DFT results

Within LDA, the (10-10) Sn2Pb2SeTe3 surface (space group R-3m) (d_slab = 6.4 Å) is found to have a theoretical band gap of 0.24 eV.
Within r²SCAN, the (11-20) AlCu2 surface (space group P-3m1) (d_slab = 8.2 Å) is found to have a theoretical band gap of 0.00 eV.